At the DFT-LDA level, SeS$_{5}$ (space group C2, no. 5) shows a formation energy per atom of -0.07 eV per atom.